Simulation summary

At the PET-OMAD-S+D3(BJ) (machine-learned potential) level, defect chalcopyrite cadmium gallium telluride (under biaxial strain of +2% in the (100) plane, other dimensions fixed) shows an E(ε) − E(0) of 5.838 meV per atom and an average in-plane normal stress (+ tensile, − compressive) of 1.480 GPa.